Computed values

r²SCAN run on tetragonal MgIr2Ga2 (P4/mbm), at 6 GPa finished: cell volume per atom = 14.6 A^3/atom
r²SCAN run on cubic La6Al2NO (Fm-3m), -3% biaxial strain in the (110) plane finished: ρ_calc = 6.107 g/cc, avg. NN distance rNN = 2.675 Å, shortest O–neighbor distance in the first coordination shell = 2.467 Å, longest O bond length in the first coordination shell = 2.542 Å, strain perpendicular to the (110) plane = 2.142 %
GFN1-xTB (tight binding) run on rhombohedral PtZr3S6Se2 (R-3m), -0.8% uniaxial strain along [0001] finished: energy relative to the unstrained structure = 0.161 meV/atom, uniaxial tensile stress (negative in compression) = -0.263 GPa
HSEsol run on monoclinic CoFe8Pt3 (P2/m) finished: calculated electronic band gap = 0.00 eV
QSGW run on triclinic ScSeTe (P-1) finished: calculated electronic band gap = 1.17 eV
r²SCAN run on tetragonal Ti2Zr2O (P4/mmm), -1.6% biaxial strain in the (110) plane finished: optical reflectivity at a wavelength of 589 nm = 58.47 %, real refractive index (589 nm) = 3.346, extinction coefficient κ (λ = 589 nm) = 3.652, real refractive index (193 nm) = 1.048, extinction coefficient κ (λ = 193 nm) = 1.863
PBEsol run on orthorhombic TaGe2 (tantalum digermanide) (Pnma) finished: bulk modulus = 156 GPa
r²SCAN run on tetragonal Ba5As2OSe (P4/mmm) finished: cell volume per atom = 34.7 A^3/atom
r²SCAN run on monoclinic Pb6CdSnSe8 (P2/m), -1.5% uniaxial strain along [100] finished: cell volume per atom = 28.2 A^3/atom
PET-MAD-S 1.6 (machine-learned potential) run on monoclinic La5YSb6 (C2/m) (remark: without LO-TO splitting) finished: ω_max(Γ) = 128 cm⁻¹
rVV10 run on triclinic C28H12F4N4O2S2 (P-1), at 2 GPa (remark: without LO-TO splitting) finished: ω_max(Γ) = 3141 cm⁻¹
MACE-MPA-0 (machine-learned potential) run on tetragonal LiBa4TaNb2O12 (I4/mmm) finished: second-order elastic constant C44 = 76.74 GPa, Hill-averaged Poisson ratio = 0.245, polycrystalline longitudinal elastic wave velocity vl = 5.726 km/s, S-wave velocity of the polycrystalline material = 3.328 km/s, Debye temperature derived from elastic moduli = 450.9 K
LDA run on wurtzite cuprous hydride finished: calculated electronic band gap = 0.59 eV
SevenNet-l3i5 (machine-learned potential) run on hexagonal GaBr2I (P63/mmc) (remark: without LO-TO splitting) finished: ω_max(Γ) = 164 cm⁻¹
RPA@r2SCAN run on CO2-III (Cmce) finished: E_form = -1.37 eV/atom
LDA run on monoclinic Y3Sc3AsTe5 (Cm) finished: calculated electronic band gap = 0.00 eV
PBEsol run on Y2AlSi (Amm2) finished: DOS near EF (about ±0.2 eV) = 0.690 states/eV per atom, average vF = 3.069 10⁵ m/s, arithmetic mean of the Voigt and Reuss shear moduli = 54.51 GPa, VRH-averaged elastic modulus E = 133.5 GPa, Hill-averaged Poisson ratio = 0.224, polycrystalline longitudinal elastic wave velocity vl = 6.008 km/s
r²SCAN run on tetragonal MgCuSb2 (P4/nmm) finished: ρ_calc = 6.303 g/cc, avg. NN distance rNN = 2.840 Å, lattice parameter a = 4.251 Å, lattice parameter c = 9.661 Å, ⟨d⟩ from the Mg site to its 12 NNs = 3.168 Å
HLE17 run on tetragonal CHN finished: calculated electronic band gap = 7.51 eV
MACE-MPA-0 (machine-learned potential) run on tetragonal Al2Se3 (dialuminum triselenide) (I41md) finished: bulk modulus = 26 GPa
PBE0 run on MgHgBeS3 (P3m1) finished: calculated electronic band gap = 2.94 eV
PBEsol+D3 run on trigonal InGa7Se7S (P3m1) finished: harmonic mean of the directional hole effective masses = 0.255 mₑ
PBEsol run on LaMn2GeSi (I4mm), spins alternating (001) planes finished: DOS near EF (about ±0.4 eV) = 0.671 states/eV per atom, maximum site-projected spin moment = 1.971 Bohr magnetons, ΔE vs. FM start = -6.55 meV per Mn atom
PBEsol run on CaNa2I4 (C2/m) finished: E_form = -1.54 eV/atom